Simulation summary

We ran r2SCAN-L on Cu2AgSn3Sb3 (R3) (remark: doubtful: it includes the strain energy of another functional's geometry) and found that its formation energy is 0.1 eV/atom. We ran r2SCAN+SOC on a Li_{Cu} center in CuAu-ordered copper indium disulfide (1 out of 8) (remark: doubtful: it includes the strain energy of another functional's geometry) and found that its substitution energy is -1.9 eV. We ran vdW-DF2 on the (001) facet of Ca4 In1 Pd1 (#15) (11.2 Å slab) (remark: doubtful: it includes the strain energy of another functional's geometry) and found that its surface energy is 0.7 J/m2. When CsRbNb2N4 (F-43m) is calculated with BEEF-vdW (remark: doubtful), the hole mass (harmonic mean over directions) is 0.508 m_e. When Magnéli phase Ti5O9 is calculated with LDA (remark: doubtful: it includes the strain energy of another functional's geometry), the formation energy is -3.6 eV/atom. When it is measured, the formation enthalpy is -4319.5 kJ/mol (298 K). When a Cl_{O} center (site 2 of 4) in potassium iodate (KIO3) (#146) (1 out of 24) is calculated with HSE, the calculated gap between filled and empty levels is 0.000 eV. We ran HSE06+D3(BJ) on Te substituting for At (site 3 of 3) in TaAt4 (C2/m) (1 in 24) and found that its calculated widest gap near the Fermi level is 0.434 eV and its calculated gap between filled and empty levels is 0.000 eV. When Ga1 In1 Ni4 Zr2 (#164) is calculated with GGA-PBEsol, the bulk modulus is 160 GPa. We ran GGA-PBEsol on the (001) facet of aluminum orthovanadate (AlVO4) (#12) (18.1 Å slab) and found that its ionization potential is 7.1 eV. We ran LDA on the (100) facet of Au6 Cu3 Ga2 (#2) (4.6 Å slab) (remark: doubtful) and found that its density of states within about 0.2 eV of the Fermi level is 0.302 states/eV per atom. We ran HSE on the (100) surface of CsAgCdTe2 (I-4m2) (9.1 Å film) and found that its calculated smallest direct gap is 1.921 eV. When W substituting for Mg in Mg2C (Fm-3m) (1 in 32) is calculated with LDA (remark: doubtful: it includes the strain energy of another functional's geometry), the substitution energy is 3.2 eV. When Ni2 Sc5 Y1 Zn4 (#12) is calculated with r²SCAN, the bulk modulus is 87 GPa. When gadolinium zirconate pyrochlore is calculated with HSE, the calculated widest gap near the Fermi level is 4.483 eV, the calculated gap between filled and empty levels is 4.483 eV and the largest spin moment on one atom is 6.930 μB. When Ba2 S3 Sr1 (#164) is calculated with SCAN (remark: doubtful: it includes the strain energy of another functional's geometry), the formation energy is -2.4 eV/atom. When a Ge_{C}⁰ center (next to 1 C) in C3 Ge1 Si8 (#25) (supercell of 24 atoms) is calculated with r2SCAN-L, the density of states within about 0.4 eV of the Fermi level is 0.073 states/eV per atom. When a Ga_{As} center (site 3 of 4) in As1 S2 (#4) (1 out of 8) is calculated with HSE06+D3, the calculated widest gap near the Fermi level is 2.418 eV and the calculated gap between filled and empty levels is 2.418 eV. When a Ge_{Te}⁰ center (site 4 of 4) in Ge3 Se1 Sn2 Te4 (#8) (supercell of 30 atoms) is calculated with HSE, the calculated widest gap near the Fermi level is 0.556 eV and the calculated gap between filled and empty levels is 0.000 eV. When Mo1 Pd2 Pt2 W1 (#25) is calculated with PET-OMat-S (machine-learned potential), the formation energy is -0.3 eV/atom. We ran LDA+U on a Co_{i}⁰ center in Ba1 Co1 O6 Os1 (#149) (supercell of 27 atoms) and found that its net spin moment of the cell is 10 μB and its largest spin moment on one atom is 2.870 μB. When Hf substituting for Pd in Pd2In3 (P-3m1) (1 in 12) is calculated with HSE (remark: doubtful), the substitution energy is 2.5 eV. We ran HSE on Cd2 S1 Sn4 Te5 (#65) and found that its density of states within about 0.4 eV of the Fermi level is 0.112 states/eV per atom. When a Nb_{Hf} center (12-fold site) in As2 Ge1 Hf6 (#157) (1 out of 18) is calculated with mBEEF, the density of states within about 0.4 eV of the Fermi level is 0.539 states/eV per atom. We ran N12 on In1 Ni1 Pd1 Y1 (#216) (remark: doubtful: it includes the strain energy of another functional's geometry) and found that its formation energy is -0.6 eV/atom.